1. SnGaSbSe5 [Pnma]: r²SCAN+rVV10 net moment 0.0 μB/atom